{"formula": "an O vacancy near the interface of amorphous Al2O3 on ZnO(11-20)", "case": "0.5 Å into the amorphous Al2O3 from interface 1, at a site bonded to 2 Al + 1 Zn", "xc": "HISS", "remark": "one site in one model; one charge is only metastable; a lower structure may be missing; the same calculation in HSE06 missed its lab check", "transition level above valence band of ZnO (+2/0) [eV]": 4.14}